Ru$_7$B$_3$ (P6$_3$mc) by r²SCAN → shear modulus G 116 GPa, Young's modulus of elasticity 310 GPa
Nb$_6$IrGa (Pm$\bar{3}$), (111) surface by r²SCAN → surface energy γ 2.44 J/m2
SbSi$_{31}$O$_{64}$ (C2) by r²SCAN → volume 14.6 Å³ per atom
stannite-type CuZn$_2$GaSe$_4$ by r²SCAN → shear modulus G 31 GPa, Young's modulus of elasticity 81 GPa
BaMg$_6$Zn$_4$ (P$\bar{6}$m2), (10$\bar{1}$0) surface by RPBE (remark: on the Ba side of (10−10), C next to Ba, H to Ba and Zn) → activation barrier E$_a$ for dissociating gaseous CH$_4$ on the surface, calculated with the RPBE functional 1.43 eV, DFT-RPBE transition state energy for dissociative chemisorption of CH$_4$ 1.43 eV
Sc$_3$Sb$_2$S (Immm) by r²SCAN → density ρ 4.97 g cm⁻³, decomposition energy ΔE$_d$ (compound minus competing phases) 70 meV per atom, cohesive energy per atom 4.75 eV/atom, density of states at the Fermi energy 0.38 per eV per atom
Pd$_4$B (C2/c) by r²SCAN → ΔH$_f$ -0.25 eV/atom
Na$_3$Sr$_3$Bi$_2$P (P$\bar{6}$2m) by HSE → theoretical minimum direct energy gap 1.16 eV
Dy3Ni3Ga8 (Immm) by r²SCAN → density ρ 8.62 g cm⁻³, decomposition energy ΔE$_d$ (compound minus competing phases) 19 meV per atom, density of states at the Fermi energy 0.38 per eV per atom
NaAg$_7$Al$_8$O$_{16}$ (P$\bar{6}$m2) by HSE → ΔH$_f$ -2.07 eV/atom
Rh$_2$WO$_6$ (P4$_2$/mnm) by r²SCAN → theoretical band gap 0.00 eV
Cs$_6$BaBr$_8$ (R$\bar{3}$), (0001) surface by r2SCAN+rVV10 → surface energy γ 0.13 J/m2
orthorhombic germanium monosulfide by optB88-vdW → density ρ 4.01 g cm⁻³, decomposition energy ΔE$_d$ (compound minus competing phases) -89 meV per atom; vs measured: density 4.2 g/cm³ (orthorhombic, B16 type)
Co$_{15}$B$_{16}$Sb (Cm) by r²SCAN → K$_0$ 276 GPa
L12-ordered Cu$_3$Ag, F$_{\mathrm{i}}$ by revTPSS → F binding energy (one added atom) 0.75 eV, volume occupied by a single inserted F atom 12.0 Å³, net cell magnetic moment change ΔM for one added F atom 0.00 μ_B
tricalcium silicate (Ca$_3$SiO$_5$) (P6$_3$mc), neutral V$_{\mathrm{O}}$, O-rich by r²SCAN → formation energy E$_f$ 6.24 eV